DFT results

1. P diffusion within the Σ5 symmetric tilt grain boundary with (310) boundary plane and [001] tilt axis in fcc Cu: DFT-PBEsol (remark: the same calculation in r2SCAN missed its lab check) migration barrier of the pair of substitutional P and a vacancy on Cu sites (along [001]) 0.80 eV, migration barrier of the pair of substitutional P and a vacancy on Cu sites (along [1-30]) 1.18 eV, migration barrier of the P interstitial or interstitialcy (along [001]) 0.54 eV